Within vdW-DF-cx, orthorhombic Sr<sub>4</sub>TaSbN<sub>2</sub>O<sub>6</sub> (Amm2) (remark: doubtful: it includes the strain energy of another functional's geometry) is found to have a mixing energy relative to Sr<sub>2</sub>TaNO<sub>3</sub> and Sr<sub>2</sub>SbNO<sub>3</sub> in the Cmcm structure of -26.47 meV/atom.